[r2SCAN] Mn12Ge5 in R32, No. 155 (remark: doubtful: it includes the strain energy of another functional's geometry): ΔEf = 0.05 eV per atom
[PBEsol] FeRu2 in I4/mmm: ΔEf = 0.11 eV per atom
[SOGGA] AgAlSe2 (silver aluminum selenide) in Amm2, No. 38 (remark: doubtful: it includes the strain energy of another functional's geometry): ΔEf = -0.37 eV per atom
[HSE06] SrCuMnGe2 in F222, No. 22, F222 order (remark: not the ground state; doubtful: it includes the strain energy of another functional's geometry): ΔEf = -0.32 eV per atom
[PBEsol] PtNi2Ge in I-4m2, No. 119: ΔEf = -0.30 eV per atom
[r2SCAN] RbNa2Tl3I6 in C2/m, No. 12: ΔEf = -1.26 eV per atom
[HSE06] K2ScH5 in P4/mmm, No. 123: ΔEf = -0.32 eV per atom
[SevenNet-0 (machine-learned potential)] Ag2NiGeSe4 in Pmn2_1, No. 31: ΔEf = -0.20 eV per atom
[HSE06] Ti5Cu3Al2 in P3m1 (remark: doubtful: it includes the strain energy of another functional's geometry): ΔEf = -0.02 eV per atom
[BEEF-vdW] BaPtPb3 in I4mm, No. 107: ΔEf = -0.43 eV per atom
[WC] VNi7 in I4/mmm, No. 139 (remark: doubtful: it includes the strain energy of another functional's geometry): ΔEf = -0.13 eV per atom
[PBEsol] AgCu8 in I4/mmm: ΔEf = 0.04 eV per atom
[r²SCAN+rVV10] FeTi2Si2 in C2/m, No. 12 (remark: doubtful: it includes the strain energy of another functional's geometry): ΔEf = -0.67 eV per atom
[r2SCAN] TiNbPt3Al3 in Pmm2, No. 25: ΔEf = -0.71 eV per atom
[MACE-MPA-0 (machine-learned potential)] Bi2Ge2S7 in C2/m, No. 12: ΔEf = -0.18 eV per atom
[HSE06] La3Te4 in I-43d (remark: doubtful: it includes the strain energy of another functional's geometry): ΔEf = -1.83 eV per atom
[PET-MAD-S 1.6 (machine-learned potential)] Sr3Cu2Sn2 in Immm: ΔEf = -0.46 eV per atom
[PBEsol] Rb4ZrTiBi4 in I222, No. 23: ΔEf = -0.29 eV per atom
[mBEEF] KVN2 in Fd-3m: ΔEf = -0.85 eV per atom
[HSE06] Pb3ZnS4 in Pmn2_1, No. 31: ΔEf = -0.54 eV per atom
[LDA] Hf4Si2CN in P-3m1: ΔEf = -1.21 eV per atom
[PBEsol] Ag4Si3 in I4mm, No. 107: ΔEf = 0.23 eV per atom
[PBEsol] Ir2Ga2Ge in P-3m1, No. 164 (remark: doubtful: it relaxed to a cell whose proportions differ from the given one's by over 8%): ΔEf = -0.33 eV per atom
[HSE06] NiAgCu2Al6 in P3m1, No. 156: ΔEf = -0.25 eV per atom